DFT results

With AM05, we obtain for the (100) surface of B2Ta2W in P4/mbm (t_film = 18.2 Å) a N(E) within ~0.2 eV of EF of 0.383 states/eV per atom. Calculations on the (110) surface of Au2CaMg in P4/mmm (t_film = 12.1 Å) with HISS+SOC (remark: doubtful) yield a N(E) within ~0.2 eV of EF of 0.450 states/eV per atom. With r²SCAN+SOC, we obtain for the (111) surface of In2La6N in Fm-3m (t_film = 11.6 Å) a N(E) within ~0.2 eV of EF of 1.099 states/eV per atom. With hybrid DFT (HSE06), we obtain for the (10-10) surface of CoZnZr in P-62m (t_film = 5.9 Å) a N(E) within ~0.2 eV of EF of 0.594 states/eV per atom. Calculations on the (010) surface of Pt2Ti in Immm (t_film = 5.7 Å) with DFT (r2SCAN) yield a N(E) within ~0.2 eV of EF of 0.905 states/eV per atom. With DFT-PBEsol, we obtain for Co2GaGe2 in P-3m1 a N(E) within ~0.2 eV of EF of 0.339 states/eV per atom, an isotropic shear modulus μ (Hill approximation) of 65.66 GPa, an isotropic Young's modulus in the Voigt–Reuss–Hill (VRH) scheme of 172.6 GPa, an elastic constant C11 of 221.9 GPa, an elastic constant C12 of 99.39 GPa and an elastic constant C13 of 109.2 GPa. Calculations on Ag2AuPt in C2/m with vdW-DF3-opt2 yield a N(E) within ~0.2 eV of EF of 0.385 states/eV per atom and a mean Fermi speed of 7.949 10⁵ m/s. Calculations on the (100) surface of IrSi3Th in I4mm (t_film = 6.4 Å) with r²SCAN+D3(BJ)-ATM+SOC yield a N(E) within ~0.2 eV of EF of 0.495 states/eV per atom. Calculations on the (001) surface of Ni2B in Pnma (12.5 Å film) with HSE12 yield a N(E) within ~0.2 eV of EF of 0.328 states/eV per atom. Calculations on the (0001) surface of V2WMo2 in R-3m (13.3 Å film) with r²SCAN+SOC yield a N(E) within ~0.2 eV of EF of 0.697 states/eV per atom. With DFT (r2SCAN), we obtain for the (001) surface of CaGe4In2Ir4 in I-42m (t_film = 13.1 Å) a N(E) within ~0.2 eV of EF of 0.409 states/eV per atom. With DFT-PBEsol, we obtain for the (11-20) surface of Ba2PtCu in R3m (6.7 Å film) a N(E) within ~0.2 eV of EF of 0.658 states/eV per atom.